First-principles data

formula, system, functional, remark, result
bare copper(111), "reaction HfCp(NMe2)3 → C11H22HfN3* + H* (by C-H scission; HfCp(NMe2)3 = (cyclopentadienyl)tris(dimethylamido)hafnium) at a full inhibitor layer of methanethiol (bound by MeSH → CH3S* + ½ H2; 6.1 per nm²), less one molecule per cell,, 1.48 nm² cell, gas at 10 Pa", transition-state theory on optB88-vdW//r²SCAN+rVV10, "not checked against measurements; a product has no bond to the surface, and might desorb; an unconfirmed saddle; the inhibitors move aside, over an unknown barrier; with estimated vibrations", log10(k_rev/s⁻¹) at 250 °C 11.6
bare tungsten(110), "reaction HfCp(NMe2)3 → C11H22HfN3* + H* (by C-H scission; HfCp(NMe2)3 = (cyclopentadienyl)tris(dimethylamido)hafnium) at a full inhibitor layer of butanoic acid (bound by nPrCOOH → C4H7O* + O* + ½ H2; 4.0 per nm²), 1.48 nm² cell, gas at 10 Pa", transition-state theory on optB88-vdW//r²SCAN+rVV10, "not checked against measurements; a product has no bond to the surface, and might desorb; with estimated vibrations", log10(k_rev/s⁻¹) at 250 °C 8.8
bare Mo(110), "reaction MoCp2H2 → C10H11Mo* + H* (by C-H scission; MoCp2H2 = bis(cyclopentadienyl)dihydridomolybdenum) at a full inhibitor layer of acetylacetone (enol) (bound by Hacac → C5H7O2* + ½ H2; 3.3 per nm²), 1.54 nm² cell, gas at 10 Pa", transition-state theory on r²SCAN+rVV10, "not checked against measurements; a higher saddle may lie on the way; a product has no bond to the surface, and might desorb; with estimated vibrations", log10(k_rev/s⁻¹) at 250 °C -5.1
amorphous SiO2 with 4.1 OH per nm², "reaction [C4H10O2Si]H* + HfCp(NMe2)3 → [C4H10O2Si]Hf(C5H5)(NMe2)2* + HNMe2 (HfCp(NMe2)3 = (cyclopentadienyl)tris(dimethylamido)hafnium) at a full inhibitor layer of butyltrihydroxysilane (bound by Si(nBu)(OH)3 + H* → SiC4H11O2* + H2O; 2.8 per nm²), less one molecule per cell,, 1.45 nm² cell, gas at 10 Pa", transition-state theory on optB88-vdW//r²SCAN+rVV10, not checked against measurements; one patch of a glass that a learned potential made; the slab has a lower form; with estimated vibrations, log10(k_rev/s⁻¹) at 250 °C 6.8; log10 of the reactive sticking probability at 250 °C 0.0
clean TiN(100) surface, "reaction [C4H9O3P]H* + RuO4 → [C4H9O3P]ORuO2(OH)* at a full inhibitor layer of butylphosphonic acid (bound by BuPO3H2 → PC4H10O3* + ½ H2; 5.6 per nm²), 1.78 nm² cell, gas at 10 Pa", transition-state theory on r²SCAN+rVV10, not checked against measurements; an unconfirmed saddle; its electronic state is in doubt; with estimated vibrations, log10(k_rev/s⁻¹) at 250 °C -8.0; log10 of the reactive sticking probability at 250 °C -10.6
bare ruthenium(0001), "reaction Ru(tmm)(CO)3 → Ru(tmm)(CO)2* + CO* (Ru(tmm)(CO)3 = tricarbonyl(trimethylenemethane)ruthenium) at a full inhibitor layer of benzotriazole (bound by benzotriazole → C6H5N3*; 1.9 per nm²), 1.57 nm² cell, gas at 10 Pa", transition-state theory on r²SCAN+rVV10, "not checked against measurements; from a constrained structure, not a true saddle; the inhibitors move aside, over an unknown barrier; with estimated vibrations", log10(k_rev/s⁻¹) at 250 °C 8.3; log10 of the reactive sticking probability at 250 °C 0.0
amorphous HfO2 with 6.7 OH per nm², "reaction O-H* + Hf(OtBu)4 → O-Hf(OtBu)3* + tBuOH (Hf(OtBu)4 = tetrakis(tert-butoxo)hafnium) at a full inhibitor layer of bis(dimethylamino)dimethylsilane (bound by SiMe2(NMe2)2 + H* → SiC4H12N* + C2H7N; 1.7 per nm²), 1.19 nm² cell, gas at 10 Pa", transition-state theory on ωB97M-V//r²SCAN+rVV10, "not checked against measurements; a higher saddle may lie on the way; a surface atom is drawn up, over an unknown barrier; an unconfirmed saddle; one patch of a glass that a learned potential made; with estimated vibrations", log10(k_rev/s⁻¹) at 250 °C 11.6; log10 of the reactive sticking probability at 250 °C -13.1
"amorphous Si3N4 film surface with NH2 and NH site densities of 4.3 and 4.3 nm⁻², respectively", "reaction N-H* + Hf(NEtMe)4 → N-Hf(NEtMe)3* + HNEtMe (Hf(NEtMe)4 = tetrakis(ethylmethylamido)hafnium) at a full inhibitor layer of acetic acid (bound by AcOH + NH2* → C2H3O2* + NH3; 4.3 per nm²), less one molecule per cell,, 1.16 nm² cell, gas at 10 Pa", transition-state theory on ωB97M-V//r²SCAN+rVV10, not checked against measurements; its edge-sharing tetrahedra may be unusually reactive; one patch of a glass that a learned potential made; the slab has a lower form; with estimated vibrations, log10(k_rev/s⁻¹) at 250 °C 9.0; log10 of the reactive sticking probability at 250 °C -9.9
bare C54 TiSi2(001) surface, "reaction butanal → C4H7O* + H* (by C-H scission), 1.57 nm² cell, gas at 10 Pa", transition-state theory on optB88-vdW//r²SCAN+rVV10, r2SCAN+rVV10 missed its lab check on sticking probabilities; other bonds change too; the slab has a lower form, log10(k_rev/s⁻¹) at 250 °C 9.2; log10 of the reactive sticking probability at 250 °C 0.0
amorphous Al2O3 with 7.2 OH per nm², "reaction PH3 → PH2* + H* (with the H going to the surface's O), 1.11 nm² cell, gas at 10 Pa", transition-state theory on HSE06-D3(BJ)//r²SCAN+rVV10, r2SCAN+rVV10 missed its lab check on sticking probabilities; one patch of a glass that a learned potential made; other bonds change too; the slab has a lower form, log10(k_rev/s⁻¹) at 250 °C 6.6